First-principles data

## monoclinic Al<sub>5</sub>Ti<sub>2</sub> [C2/m], (100) slab, 5.7 Å thin film
LDA results
remark: doubtful: it includes the strain energy of another functional's geometry
surface energy: 2.06 J/m2

## cubic CrLiK<sub>2</sub>F<sub>6</sub> [Fm-3m], potassium-site sodium (Na<sub>K</sub>), 1/8 substitution
PBEsol+DMFT results
largest lasting moment of a d shell in the paramagnet: 2.929 μB
largest instantaneous moment of a d shell: 3.013 μB

## CoO8Cl2 [R-3], sheet, 2 layers
HISS results
theoretical band gap: 6.48 eV

## Pd3Au2Al [C2/m]
MS-B86bl results
density of states within about 0.4 eV of the Fermi level: 0.303 states/eV per atom

## monoclinic AlIn<sub>7</sub>As<sub>5</sub>Sb<sub>3</sub> [Pm], neutral vacant indium site (Va<sub>In</sub>) (site 7 of 7), 32-site supercell
PBEsol results
theoretical gap between filled and empty levels: 0.000 eV

## Zn3CdGa2N2O4 [P1]
r2SCAN results
volume: 12.4 Å³/atom

## triclinic SnCsS<sub>3</sub> [P-1], (110) slab, 7.2 Å thin film
HSE06 results
theoretical smallest direct gap: 3.170 eV
measured: bulk SnCsS3 (triclinic, P-1): band gap 2.44 eV

## tetragonal Cs<sub>2</sub>TeCl<sub>4</sub>Br<sub>2</sub> [I4/mmm], (100) slab, 3.8 Å thin film
r2SCAN+D4 results
theoretical band gap: 2.95 eV

## OsGa2 [Fddd], (001) surface, 6.5 Å film
PBEsol results
surface energy: 2.03 J/m2

## rock-salt yttrium(III) nitride [Fm-3m]
r2SCAN results
theoretical widest gap near the Fermi level: 0.596 eV
theoretical gap between filled and empty levels: 0.596 eV
measured: band gap 1.5 eV

## LaZn2GaAl [Imm2]
r2SCAN+SOC results
formation energy: -0.54 eV/atom

## monoclinic GaZnFe<sub>4</sub> [C2/m], (110) slab, 3.5 Å thin film
SevenNet-0 (machine-learned potential) results
remark: doubtful
surface energy: 2.55 J/m2